Compound	Case	Theory	Remark	Result
Ru self-diffusion along the (11-23)[1-100] symmetric tilt grain boundary in hcp Ru	-	RPBE	the same calculation in r2SCAN missed its lab check	migration barrier of the Ru vacancy (along [1-100]) 0.93 eV; migration barrier of the Ru vacancy (along [11-2-2]) 1.02 eV; migration barrier of the Ru self-interstitial (along [1-100]) 0.66 eV; migration barrier of the Ru self-interstitial (along [11-2-2]) 0.66 eV
removal of one fluorine atom from an isolated CHF2CF2CH2F molecule to leave CHF2CF2CH2	parent molecule: 1,1,2,2,3-pentafluoropropane	B2GP-PLYP-D3(BJ)//ωB97X-D3(BJ)	not checked against measurements	bond dissociation energy at 0 K 4.58 eV
gaseous ZnH(SMe)	name: hydrido(methanethiolato)zinc	ωB97M-V//ωB97X-D3(BJ)	-	S 3p share of the orbital emptied by vertical ionization 92 %; H 1s share of the orbital emptied by vertical ionization 5 %; root-mean-square radius of the orbital emptied by vertical ionization 1.4 Å
the reaction Ti(NH2)(Cp)* → Ti(NH2)* + (Cp)* on N/Ti-terminated TiN(100)	-	RPBE//rev-vdW-DF2	-	activation barrier from the adsorbed reactant 2.39 eV
ferroelectric t-KNbO3(001) (P4mm) between (001)-oriented aluminum plates with no voltage across them	17 cation planes thick, ending in NbO2, fcc Al strained to fit the film, abrupt single-domain model, planes counted from the interface that the polarization points away from	r2SCAN+rVV10	not checked against measurements	mean cation Bader charge in cation plane 13 2.84 e; mean cation Bader charge in cation plane 14 0.83 e; mean cation Bader charge in cation plane 15 2.81 e; mean cation Bader charge in cation plane 16 0.83 e; mean cation Bader charge in cation plane 17 2.09 e
tetragonal (P42/nmc) ZrO2:Gd with Gd at a cation-site fraction of 18.8% and compensating V_O at an O-site fraction of 4.69%	fully relaxed Zr26Gd6O61 supercell, one special quasi-random structure	DFT-HSE06	the same calculation in r2SCAN+rVV10 missed its lab check; the tetragonal cell is distorted, and is tetragonal only on average; nearer to cubic than to tetragonal	mean static permittivity (at fixed strain) 33.4; lowest principal static permittivity (at fixed strain) 29.6; middle principal static permittivity (at fixed strain) 33.5; highest principal static permittivity (at fixed strain) 37.3
the reaction BN* → B* + N* on Al-terminated Al3Ta(110)	-	r2SCAN+rVV10//rev-vdW-DF2	the same calculation in rev-vdW-DF2 missed its lab check	activation barrier from the adsorbed reactant 2.10 eV
Si(111) with every top Si atom bearing a single F	etch step (*Si)2SiF2 + F2(g) → (*Si)SiF3 + *SiF (F2 breaking the Si-Si back bond; once the site has reacted with 1 F2), in-plane supercell area: 1.15 nm2	ωB97M-V//r2SCAN+rVV10	not checked against measurements; an adsorbed atom ends beneath the surface; an adsorbed atom starts beneath the surface	reaction energy (from the separated reactants to the product, at the best site found) -7.64 eV
reaction Ni(Me-amd)2* → Ni(CH3NC(CH3)NCH2)(Me-amd)* + H* on Ni/Si-terminated NiSi(111)	Me-amd: N,N'-dimethylacetamidinate	r2SCAN+rVV10//rev-vdW-DF2	this method puts whole depositions too far uphill	reaction energy (each species adsorbed separately) -1.19 eV
hydroxylated (-111) face of monoclinic-phase HfO2 bearing 2.3 terminal and 2.3 bridging OH groups per square nanometer	Br atom (in Br3Hf; bonded to Hf, and to Hf of the surface; Br-Hf 2.75 Å, Br-surface Hf 2.88 Å) of the adsorbed product of the step O-H* + HfBr4 → O-HfBr3* + HBr, θ = 0.76 nm⁻²	PBEsol ΔSCF on r2SCAN+rVV10 geometries	its lab check passed, but had no case like this; the product may have lower forms	core-level Br 3d5/2 binding energy (from the vacuum level of the adsorbate-free surface, calibrated to one measured line) 73.75 eV
a-SiO2 between two Ru(0001) contacts (1.1 extra O/nm²)	O atom (bonded to 1 Si at 1.61 Å and 1 Ru at 1.99 Å with an angle of 121°; 2.0 Å into the amorphous SiO2 from the electrode's outer plane) in a stack	r2SCAN ΔSCF	atoms' shifts narrowly missed their lab check; one small model of the interface; the oxide's binding energies are probably too high	core-level O 1s binding energy (from the Fermi level, calibrated to one measured line) 529.56 eV
alpha-Al2O3	germanium at the aluminum position neighboring an oxygen monovacancy (GeAl–VO), minimum-energy configuration at every charge state	DFT-r2SCAN	not checked against measurements	lowest principal value of the elastic dipole (positive if it expands the crystal) (charge -1, Fermi level at the valence band top) 6.5 eV; middle principal value of the elastic dipole (positive if it expands the crystal) (charge -1, Fermi level at the valence band top) 18.4 eV; highest principal value of the elastic dipole (positive if it expands the crystal) (charge -1, Fermi level at the valence band top) 19.8 eV
AlN	lithium at the aluminum position (LiAl), minimum-energy configuration at every charge state	DFT-HSE06	not checked against measurements	relaxation volume (charge -1, Fermi level at the valence band top) 3.6 Å³; relaxation volume (charge -1, Fermi level at the conduction band bottom) -3.3 Å³; slope of the formation energy with tensile biaxial strain in the (001) plane (charge -1, Fermi level at the valence band top) -233 meV/%; slope of the formation energy with tensile strain under uniaxial stress along [100] (charge -1, Fermi level at the valence band top) -83 meV/%
subsurface interstitial B under the Si-terminated tetragonal MoSi2(112) surface	1.2 B atoms/nm², most stable site up to 2.15 Å deep	BEEF-vdW on rescaled rev-vdW-DF2 geometries	the same calculation in rev-vdW-DF2 missed its lab check on pure metals	absorption energy (B taken from gaseous BH3 minus 3/2 H2, negative if exothermic) -0.43 eV; energy relative to B on the surface -0.69 eV
wurtzite GaN containing 16.7 at.% boron relative to total cations	unstressed, one Ga40B8N48 SQS, uniform polarity inversion across the flat-layer hexagonal state	r2SCAN+rVV10	this method missed its lab check; real films switch at far lower fields	intrinsic coercive field from the path's steepest slope (forward) 36.7 MV/cm; intrinsic coercive field from the path's steepest slope (backward) 35.3 MV/cm
Ca(NH3)(OH)(H2O)4⁺ (aq)	S = 0 state in an octahedral environment	ωB97M-V/SMD//B3LYP-D4 with no outer waters	-	intrinsic atomic orbital charge on Ca 1.77 e; intrinsic atomic orbital charge on the ammonia ligand 0.04 e; mean intrinsic atomic orbital charge per water ligand 0.03 e; intrinsic atomic orbital charge on the hydroxide ligand -0.94 e; intrinsic atomic orbital charge on the most positive H 0.430 e
tBuCOOH adsorbed on hydroxylated monoclinic ZrO2(-111), with 4.5 bridging OH per nm²	coverage 0.75 per nm², reacted: split into C5H9O2 (on Zr) and H (on O), 1 O-H bond opened	HSE06-D3//r2SCAN+rVV10	not checked against measurements; other products may be lower	reactive adsorption energy from the gas (negative if exothermic) -1.95 eV
the aqueous cleavage of the Si-O bond of Si(OSiH3)(OH)2-OSiH3 (a cluster model of SiO2) by HF	no further explicit waters, etchant at 1 mol/L, associative path	ωB97M-V/C-PCM//B3LYP-D4	this method missed its lab check; the change with temperature is unreliable	log10 of the Eyring rate per bond in s⁻¹ (80 °C, 1 mol/L of etchant) -3.7
polar orthorhombic (Pca21) ZrO2 with Gd on 6.25% of the cation sites and compensating vacancies on 1.56% of the O sites	(001) film at -2% biaxial strain, one quasi-random Zr30Gd2O63 cell, uniform polarization reversal with the polar and spacer layers swapping roles	DFT-r2SCAN	the same calculation in r2SCAN+rVV10 missed its lab check; real films switch at far lower fields	intrinsic coercive field from the path's steepest slope (forward) 6.3 MV/cm; intrinsic coercive field from the path's steepest slope (backward) 4.6 MV/cm
the gas-phase dissociative ionization e⁻ + WSCl2 → WSCl + Cl⁺ + 2 e⁻	-	PBE0-D3(BJ)//ωB97X-D3(BJ)	not checked against measurements; a ground state's spin is unsure	thermochemical threshold energy at 0 K 17.50 eV
gas-phase reaction IrCp(CO)2 + NH3 → Ir(NH2)(CO)2 + CpH	-	ωB97M-V//PBE0-D3(BJ)	not checked against measurements	reaction enthalpy at 298 K 164.7 kJ/mol; Gibbs energy of reaction at 298 K and 1 bar 158 kJ/mol; Gibbs energy of reaction at 500 K and 1 bar 152 kJ/mol; Gibbs energy of reaction at 700 K and 1 bar 146 kJ/mol
Cu3Au-type Au3Li	DFT-r2SCAN optimised crystal structure	DFT-PBEsol	-	mean Fermi velocity 10.0 ×10⁵ m/s
hydrogen-passivated (2×1) reconstruction of the silicon (001) surface, outside the reaction site	reaction Ge2H6(g) → GeH3* + GeH3* (dissociative adsorption; GeH3 goes to the Si atom and GeH3 to the P atom) at the two atoms of one dimer (bare Si and bare P), 2.36 nm² simulation cell	transition-state theory on r2SCAN+rVV10	this method missed its lab check on barriers	log10 of the rate of crossing the barrier in s⁻¹ (from the gas at 1 Torr, per free site, 400 °C) 0.3; log10 of the rate of crossing the barrier in s⁻¹ (from the gas at 1 Torr, per free site, 600 °C) 0.7; log10 of the rate of crossing the barrier in s⁻¹ (from the gas at 1 Torr, per free site, 800 °C) 1.1; log10 of the rate of crossing the barrier in s⁻¹ (from the gas at 1 Torr, per free site, 1000 °C) 1.4; log10 of the rate constant of crossing the barrier in s⁻¹ (from the adsorbed state, 400 °C) 8.4; log10 of the rate constant of crossing the barrier in s⁻¹ (from the adsorbed state, 600 °C) 9.3
freestanding (111)-oriented Hf0.5Zr0.5O2 thin film 3 cation layers thick, cut from the ferroelectric orthorhombic Pca2_1 phase	polar c axis, alternating Hf/Zr planes, 1 × (F⁻ added to the positive face, O → F on the negative face) per 45 Å² surface cell	r2SCAN+rVV10	not checked against measurements	mean cation Bader charge in cation layer 1 (counted from the polarization's positive face) 2.66 e; mean cation Bader charge in cation layer 2 (counted from the polarization's positive face) 2.67 e; mean cation Bader charge in cation layer 3 (counted from the polarization's positive face) 2.66 e